crystal & space group & method & computed energy gap [eV] \\
\hline
Zn2SeS & #115 & hybrid DFT (HSE06) & 2.8 \\
K2MgAuAs & #194 & DFT (r2SCAN) & 1.1 \\